| crystal | space group | system | method | remark | conduction band minimum below the vacuum level [eV] |
|---|---|---|---|---|---|
| Cd₂Mn₃O₈ | C2/m | (110) facet, slab thickness = 5.0 Å | HISS | not the ground state | 4.21 |
| ordered In₀.₂₅Al₀.₇₅As₀.₂₅Sb₀.₇₅ | Cm | (010) facet, slab thickness = 6.5 Å | optPBE-vdW | - | 4.88 |
| Bi₄Sb₂S₂Te₇ | - | 2D slab | PBEsol | doubtful | 4.63 |
| ordered Mg₀.₄Cd₀.₆S₀.₄Se₀.₆ | Cm | (010) facet, slab thickness = 4.2 Å | HSE06 | - | 3.31 |
| MnBiO₄ | I4₁/amd | (110) facet, slab thickness = 5.1 Å | r2SCAN+rVV10 | - | 5.45 |
| CdHg4Se4Te | I-4m2 | (100) surface, 8.8 Å film | r2SCAN+D4 | - | 4.60 |
| HfTiSnS₆ | - | point defect Va_Ti⁰ in a sheet, simulation box of 36 atoms | PBEsol | - | 5.72 |
| ZrSn₂SSe₅ | Cm | 2D slab, layer number N = 1 | HSE06+D3 | - | 5.35 |